- LaPdPb2Si (I4mm): PET-MAD-S 1.6 (machine-learned potential) average volume per atom 24.6 Å3/atom
- Mg2Hg2S3Se (R3m), -1% biaxial strain in the (11-20) plane: MACE-MPA-0 (machine-learned potential) average volume per atom 25.8 Å3/atom
- SiSe2 (Ibam): r²SCAN average volume per atom 29.6 Å3/atom
- Cd2Zn3S3Se2 (Imm2), +3% biaxial strain in the (010) plane: Stillinger-Weber (force field) average volume per atom 23.8 Å3/atom